Simulation summary

pristine Ru(0001) compared with an amorphous Si3N4 surface carrying 4.3 NH2 and 4.3 NH groups per nm², initial uptake of bis(2,4-dimethylpentadienyl)ruthenium after the inhibitor aniline (100 Pa; a layer with a one-molecule gap in each cell wherever it stays), 10 Pa precursor partial pressure / transition-state theory on optB88-vdW//r²SCAN+rVV10 (no better than guessing on published processes) (remark: r2SCAN+rVV10 missed its lab check on sticking probabilities; first steps on ideal surfaces, not a film's selectivity; one patch of a glass that a learned potential made; the slab has a lower form; this approach missed its lab check on selectivity; uptake on Ru(0001) may be too high) / log10 of the Ru(0001)/Si3N4 uptake rate ratio at 150 °C: 10.4 / log10 of the Ru(0001)/Si3N4 uptake rate ratio at 250 °C: 8.1 / log10 of the Ru(0001)/Si3N4 uptake rate ratio at 350 °C: 6.8